DFT results

crystal & system & method & IAO net charge q(Ga) [e] & intrinsic atomic orbital charge on the L-prolinate ligand [e] & mean IAO fragment charge per aquo ligand [e] & IAO partial charge of the most positively charged hydrogen atom [e] \\
\hline
aqueous [Ga(C5H8NO2)(H2O)4]²⁺ & octahedral, singlet, ligand bound by 1 amine N and 1 carboxyl O; ligand, in any protonation state: L-prolinate & ωB97M-V/SMD//B3LYP-D4 with no outer waters & 1.35 & -0.33 & 0.24 & 0.454 \\